First-principles data

| formula | symmetry | system | theory | remark | result |
|---|---|---|---|---|---|
| MoTaN | #129 | under uniaxial strain of -1% in the [001] direction | DFT-r2SCAN | - | R at 589 nm 47.59 %; refractive index at 589 nm 3.590; extinction coefficient at 589 nm 2.516; refractive index at 193 nm 1.681; extinction coefficient at 193 nm 2.829 |
| GaPtMg | #107 | - | DFT-PBEsol | - | R at 589 nm 51.56 %; refractive index at 589 nm 3.402; extinction coefficient at 589 nm 2.952; extinction coefficient at 193 nm 2.242 |
| Cu2EuBaSe2F2 | #99 | - | DFT-r2SCAN | - | R at 589 nm 20.35 %; refractive index at 589 nm 2.623; extinction coefficient at 589 nm 0.216; refractive index at 193 nm 2.566; extinction coefficient at 193 nm 0.891 |
| PbGaV4 | #123 | - | WC | - | R at 589 nm 53.87 %; refractive index at 589 nm 4.333; extinction coefficient at 589 nm 3.021; refractive index at 193 nm 1.391; extinction coefficient at 193 nm 2.617 |
| Sn4InCa | #71 | fixed SrInSn4 cell | DFT (LDA) | - | R at 589 nm 75.20 %; refractive index at 589 nm 2.053; extinction coefficient at 589 nm 4.878; refractive index at 193 nm 0.358; extinction coefficient at 193 nm 1.908 |
| Ag4Mg2Ca | #139 | - | WC | - | R at 589 nm 80.67 %; refractive index at 589 nm 0.949; extinction coefficient at 589 nm 3.980; refractive index at 193 nm 0.832; extinction coefficient at 193 nm 1.406 |
| Pd5PbAs | P4/mmm | on the lattice of Pd5PbP | TM | - | R at 589 nm 63.20 %; refractive index at 589 nm 2.790; extinction coefficient at 589 nm 3.996; refractive index at 193 nm 1.572; extinction coefficient at 193 nm 1.731 |
| SnTa3O8 | #3 | - | rMS-RPBEl | - | R at 589 nm 17.43 %; refractive index at 589 nm 2.407; extinction coefficient at 589 nm 0.231; refractive index at 193 nm 1.972; extinction coefficient at 193 nm 1.630 |
| GaCaP2O8 | #12 | - | DFT-PBEsol | - | R at 589 nm 4.011 %; refractive index at 589 nm 1.457; extinction coefficient at 589 nm 0.186; refractive index at 193 nm 2.121; extinction coefficient at 193 nm 0.167 |
| tantalum diarsenide | #12 | - | DFT-PBEsol | - | R at 589 nm 48.98 %; refractive index at 589 nm 4.839; extinction coefficient at 589 nm 1.961; refractive index at 193 nm 1.715; extinction coefficient at 193 nm 2.714 |
| V2FeSi2 | #127 | - | HLE17 | doubtful | R at 589 nm 50.00 %; refractive index at 589 nm 3.134; extinction coefficient at 589 nm 2.825; refractive index at 193 nm 2.057; extinction coefficient at 193 nm 2.191 |
| LuAgRb2F6 | #225 | - | DFT-HSE06 | - | R at 589 nm 3.275 %; refractive index at 589 nm 1.442; extinction coefficient at 589 nm 0.000; refractive index at 193 nm 1.543; extinction coefficient at 193 nm 0.019 |